Computed values

When the (10-10) surface of CdZn2Se3 (#157) (12.2 Å thick) is calculated with r²SCAN+D3(BJ)-ATM, the ionization potential is 5.93 eV. We ran TPSS on Br substituting for I (Br_I) in BiSeI (#62) (site fraction 1/8) and found that its theoretical widest gap near the Fermi level is 1.639 eV and its theoretical gap between filled and empty levels is 1.639 eV. In the lab, undoped BiSeI (Pnma) shows an optical gap of 1.3 eV (light polarised E parallel to c). We ran DFT-LDA on the (100) surface of TiV5 (#65) (4.3 Å thick) (remark: doubtful: it includes the strain energy of another functional's geometry) and found that its surface energy is 2.63 J/m2. When In substituting for Ti (In_Ti) in Ag4TiSe4 (#121) (site fraction 1/4) is calculated with r²SCAN+D3(BJ), the theoretical widest gap near the Fermi level is 1.061 eV and the theoretical gap between filled and empty levels is 0.000 eV. When the (110) surface of TaNb10 (#12) (9.6 Å thick) is calculated with r²SCAN+SOC, the theoretical band gap is 0.00 eV. We ran r2SCAN meta-GGA on Zn substituting for Al (Zn_Al) in La5GaAl2 (#140) (site fraction 1/8) and found that its lattice constant a is 8.655 Å, its lattice constant c is 12.75 Å, its mean distance from the doped site to its 9 nearest neighbours is 3.229 Å and its change in volume per atom is -0.557 %. When the (110) surface of MgTiTa (#129) (9.2 Å thick) is calculated with GGA-PBEsol, the work function is 4.19 eV. When a neutral N interstitial in GaAlBN3 (Cmc21) (24-atom cell) is calculated with rSCAN, the net spin moment of the cell is 1 μB and the largest spin moment on one atom is 0.295 μB. We ran r²SCAN+SOC on the (110) surface of YSc2Pd3 (#123) (9.4 Å thick) and found that its work function is 3.36 eV. When the (100) surface of CaTiN2 (#59) (9.0 Å thick) is calculated with HISS, the theoretical band gap is 3.03 eV. We ran GGA-PBEsol on the (010) surface of Tl2PdClBr3 (#38) (15.2 Å thick) and found that its surface energy is 0.17 J/m2. When the (11-20) surface of Co2Pd3Ni (P3m1) (7.9 Å film) is calculated with GGA-PBEsol, the surface energy is 2.11 J/m2. We ran GGA-PBEsol on the (010) surface of ScZnSn (#62) (6.4 Å thick) and found that its density of states within about 0.2 eV of the Fermi level is 0.640 states/eV per atom. We ran DFT-LDA on Rh substituting for W (Rh_W) in C40 WSi2 (site fraction 1/9) (remark: doubtful: it includes the strain energy of another functional's geometry) and found that its substitution energy is 0.95 eV. We ran TPSSh on ordered SrTa0.5Nb0.5NO2 (#79) and found that its energy of mixing from SrNbNO2 and SrTaNO2 in the I4cm structure is 1.598 meV/atom. When ordered Sn0.5Ge0.5Si2C2 (#8) is calculated with GGA-PBEsol, the density of states within about 0.4 eV of the Fermi level is 0.092 states/eV per atom and the energy of mixing from SnGeSi8 and SnGeC8 in the Cm structure is -301.6 meV/atom. When neutral Zn on the Y site (Zn_Y) in YZnGa2 (#123) (32-atom supercell) is calculated with r²SCAN+SOC, the density of states within about 0.4 eV of the Fermi level is 0.368 states/eV per atom. We ran HSE06 hybrid DFT on the (110) surface of LiMgPtSb (#216) (4.6 Å thick) and found that its density of states within about 0.2 eV of the Fermi level is 0.223 states/eV per atom. When Sc2SbSe (Pmmn) is calculated with DFT-LDA, the density of states within about 0.2 eV of the Fermi level is 0.505 states/eV per atom. We ran MACE-MPA-0 (machine-learned potential) on Zn3CoTe4O12 (#2) and found that its bulk modulus is 95 GPa. When a two-dimensional structure of MoReS3Se (#10) (1-layer slab) is calculated with rVV10, the cleavage energy is 0.50 J/m2. When Zr3C2Sn (#194) is calculated with r2SCAN meta-GGA, the density of states within about 0.4 eV of the Fermi level is 0.263 states/eV per atom. We ran r2SCAN meta-GGA on P substituting for O in tetragonal PdO (P42/mmc) (1 in 16) and found that its substitution energy is 0.96 eV. When Sb substituting for Mo (Sb_Mo) in ordered W0.75Mo0.25S0.75Se1.25 (#6) (site fraction 1/4) is calculated with MACE-MPA-0 (machine-learned potential) (remark: doubtful: it includes the strain energy of another functional's geometry), the substitution energy is 4.16 eV.